Simulation summary

When Li2PbCrO4 (I-42m) is calculated with SevenNet-l3i5 (machine-learned potential) (remark: doubtful: the cell is unstable against strain in DFT), the second-order elastic constant C44 is 21.19 GPa, the VRH Poisson's ratio is 0.342, the speed of sound (longitudinal, polycrystalline) is 4.063 km s⁻¹, the polycrystalline shear wave velocity is 1.992 km s⁻¹ and the Debye temperature derived from elastic moduli is 286.6 K.

We ran PET-OMat-S (machine-learned potential) on Li1 Pt3 Sb4 Sr2 (P4̄m2) and found that its second-order elastic constant C44 is 11.31 GPa, its VRH Poisson's ratio is 0.391, its speed of sound (longitudinal, polycrystalline) is 3.284 km s⁻¹, its polycrystalline shear wave velocity is 1.387 km s⁻¹ and its Debye temperature derived from elastic moduli is 161.9 K.

We ran rev-vdW-DF2 on beta-oxygen (R3̄m) and found that its second-order elastic constant C44 is 1.34 GPa, its highest spin magnetic moment among all atomic sites is 0.812 μB and its VRH Poisson's ratio is 0.331.

When TiMo2CrN4 (P3m1) is calculated with MACE-MPA-0 (machine-learned potential), the second-order elastic constant C44 is 152.3 GPa, the VRH Poisson's ratio is 0.303, the speed of sound (longitudinal, polycrystalline) is 8.649 km s⁻¹, the polycrystalline shear wave velocity is 4.599 km s⁻¹ and the Debye temperature derived from elastic moduli is 719.9 K.